formula; system; theory; remark; core-level Hf 4f7/2 binding-energy shift (relative to the substrate's own line) [eV]
aminated monoclinic HfO2(001), with 3.8 bridging NH2 and 3.8 bridging OH per nm²; "surface Hf atom (bonded to 5 O and N, and to N of the adsorbate; 1.2 Å below the adsorbate-free surface's top heavy atom) beside reacted Sn(NMe2)4 (turned into C8H25N4Sn (with H from the slab, on Hf and N)), coverage 0.95 per nm²"; PBEsol ΔSCF on r2SCAN+rVV10 geometries; "its lab check passed, but had no case like this; the surface is metastable, as it has a lower form; other products may be lower; less sure for a transition metal in a compound"; -0.08